Calculated properties

L12 LuAl3 (Pm-3m), +1% biaxial strain in the (001) plane | WC | DOS near EF (about ±0.2 eV): 0.342 states/eV per atom
As4 Sn3 Zn3 (P-42m, no. 111) | r²SCAN (remark: doubtful) | DOS near EF (about ±0.2 eV): 0.272 states/eV per atom
NiCu (Cmmm) | revPBE (remark: doubtful) | DOS near EF (about ±0.2 eV): 0.861 states/eV per atom
PtPd5Si3 (Amm2) | r²SCAN | DOS near EF (about ±0.2 eV): 0.199 states/eV per atom